We ran HSE06 on the (110) face of La-Pd-Ga compound La2PdGa (No. 123) (12.9 Å thick layer) and found that its density of states within about 0.2 eV of the Fermi level is 0.622 states/eV per atom.
We ran HSE06 on the (100) face of In-Sn compound InSn3 (No. 139) (4.7 Å thick layer) (remark: doubtful) and found that its density of states within about 0.2 eV of the Fermi level is 0.377 states/eV per atom.
When the (101) face of Ta-Co-Al compound Ta4CoAl (No. 124) (7.8 Å thick layer) is calculated with HSE06, the density of states within about 0.2 eV of the Fermi level is 0.651 states/eV per atom.
When the (001) face of titanium aluminum oxide Ti2AlO5 (No. 63) (14.5 Å thick layer) is calculated with LDA, the density of states within about 0.2 eV of the Fermi level is 0.577 states/eV per atom.
We ran r2SCAN+D3(BJ) on the (111) face of L12 ZrPt3 (4.6 Å thick layer) and found that its density of states within about 0.2 eV of the Fermi level is 0.911 states/eV per atom.
When the Nb-Ni-Al compound NbNi2Al (No. 123) is calculated with optB88-vdW, the density of states within about 0.2 eV of the Fermi level is 0.686 states/eV per atom and the mean Fermi velocity is 4.251 10⁵ m/s.
When the (11-20) face of Co-Ag-Cu compound Co2Ag3Cu (No. 156) (6.7 Å thick layer) is calculated with r²SCAN, the density of states within about 0.2 eV of the Fermi level is 0.468 states/eV per atom, the spin polarisation near the Fermi level is -35.37 % and the largest spin moment on one atom is 2.102 μB.
We ran r²SCAN on the (110) surface of Y3Cu2Al (P4/mmm) (4.9 Å film) and found that its density of states within about 0.2 eV of the Fermi level is 1.121 states/eV per atom.
We ran LDA on the (010) face of Ba-Au compound Ba3Au4 (No. 71) (11.7 Å thick layer) and found that its density of states within about 0.2 eV of the Fermi level is 0.495 states/eV per atom.
We ran HSEsol on the (100) face of titanium copper hydride Ti2CuH2 (No. 139) (9.3 Å thick layer) and found that its density of states within about 0.2 eV of the Fermi level is 0.343 states/eV per atom.
We ran r2SCAN+SOC on the (010) surface of Ca2PtP (Amm2) (6.4 Å film) and found that its density of states within about 0.2 eV of the Fermi level is 0.574 states/eV per atom.
We ran r2SCAN+D3(BJ)-ATM on the (10-10) surface of CaPd2Sn (P63/mmc) (11.8 Å film) and found that its density of states within about 0.2 eV of the Fermi level is 0.528 states/eV per atom.
When the (110) surface of La6Co2N (C2/m) (7.5 Å film) is calculated with PBEsol, the density of states within about 0.2 eV of the Fermi level is 1.101 states/eV per atom.
We ran r2SCAN+SOC on the (100) face of Mg-Rh-Zn compound Mg3Rh2Zn4 (No. 12) (8.3 Å thick layer) and found that its density of states within about 0.2 eV of the Fermi level is 0.319 states/eV per atom.
We ran HISS on the (11-20) surface of Co3Al4 (R3m) (5.4 Å film) and found that its density of states within about 0.2 eV of the Fermi level is 0.201 states/eV per atom, its spin polarisation near the Fermi level is 24.63 % and its largest spin moment on one atom is 1.973 μB.
When the (001) face of Y-Zr-Zn compound YZr5Zn6 (No. 71) (21.2 Å thick layer) is calculated with PBEsol, the density of states within about 0.2 eV of the Fermi level is 0.790 states/eV per atom.
When a 2D slab of Zr4Se3Te5 (No. 6) (2 ML) is calculated with LDA, the density of states within about 0.2 eV of the Fermi level is 0.224 states/eV per atom.
We ran HISS on the (110) face of Mn-Rh-Ga compound MnRh2Ga (No. 225) (8.4 Å thick layer) and found that its density of states within about 0.2 eV of the Fermi level is 0.194 states/eV per atom, its spin polarisation near the Fermi level is -42.89 % and its largest spin moment on one atom is 4.473 μB.
When the (001) face of W-Ir compound WIr3 (No. 59) (9.6 Å thick layer) is calculated with BEEF-vdW, the density of states within about 0.2 eV of the Fermi level is 1.037 states/eV per atom.
We ran LDA on the Ti-Ag-Cu compound Ti2AgCu3 (No. 156) and found that its density of states within about 0.2 eV of the Fermi level is 0.828 states/eV per atom.
We ran r2SCAN+SOC on a 2D slab of NbWS2Se2 (No. 12) (2 ML) and found that its density of states within about 0.2 eV of the Fermi level is 0.459 states/eV per atom.
When a (100) film of CaSn4Se6 (about 9 Å thick (on the ordered crystal's own axes), with Te for the outermost Se) is calculated with rev-vdW-DF2, the density of states within about 0.2 eV of the Fermi level is 0.369 states/eV per atom.
When the (11-20) face of CrMoCN (No. 156) (5.6 Å thick layer) is calculated with BEEF-vdW, the density of states within about 0.2 eV of the Fermi level is 0.835 states/eV per atom.
We ran HISS on the gadolinium iron boride GdFe2B2 (No. 139) and found that its density of states within about 0.2 eV of the Fermi level is 0.265 states/eV per atom, its spin polarisation near the Fermi level is 0.97 % and its largest spin moment on one atom is 7.092 μB.
We ran r²SCAN on the Rh-Pt compound Rh5Pt3 (No. 123) and found that its density of states within about 0.2 eV of the Fermi level is 1.618 states/eV per atom.
When the Ru-Ni-Cu compound RuNi2Cu (No. 160) is calculated with r²SCAN, the density of states within about 0.2 eV of the Fermi level is 1.095 states/eV per atom, the mean Fermi velocity is 3.209 10⁵ m/s, the spin polarisation near the Fermi level is -23.94 % and the largest spin moment on one atom is 0.723 μB.
We ran HSE06 on the (110) face of Co-Ni compound CoNi5 (No. 123) (3.5 Å thick layer) (remark: doubtful: the run may have ended in a false, metastable or unconverged electronic or spin state) and found that its density of states within about 0.2 eV of the Fermi level is 0.227 states/eV per atom, its spin polarisation near the Fermi level is 0.57 % and its largest spin moment on one atom is 2.276 μB.
When In3Al2N4As (No. 160) is calculated with PBEsol, the density of states within about 0.2 eV of the Fermi level is 0.054 states/eV per atom, the shear modulus (Hill average) is 42.88 GPa, the Young's modulus (Hill average) is 115.2 GPa, the elastic constant C11 is 184.6 GPa, the elastic constant C12 is 93.78 GPa and the elastic constant C13 is 78.09 GPa.
We ran HISS on the (110) face of Ba-La-Ag compound Ba3LaAg4 (No. 123) (5.6 Å thick layer) and found that its density of states within about 0.2 eV of the Fermi level is 0.693 states/eV per atom.
When the (11-20) surface of ScAuIn (P-6m2) (7.0 Å film) is calculated with HSE06, the density of states within about 0.2 eV of the Fermi level is 0.430 states/eV per atom.
When the (10-10) face of Mg-Pd-Ga compound MgPdGa (No. 189) (14.9 Å thick layer) is calculated with vdW-DF-cx, the density of states within about 0.2 eV of the Fermi level is 0.342 states/eV per atom.
We ran HSE06 on the (110) surface of Mg2CuAl (P4mm) (8.5 Å film) and found that its density of states within about 0.2 eV of the Fermi level is 0.305 states/eV per atom.